First-principles data

Calculations on a Zn atom (bonded to 5 O; 2.52 Å from the defect) at interstitial H (charge +1; as a hydroxyl; nearest metals Ga at 2.4 Å, Zn at 2.4 Å, Zn at 2.5 Å, Zn at 2.8 Å and Ga at 2.9 Å) in amorphous InGaZnO4 with HSE06 on r2SCAN geometries (remark: such values missed their lab check; a learned potential made the glass) yield an electric quadrupole interaction constant C_Q(⁶⁷Zn) of -22.4 MHz.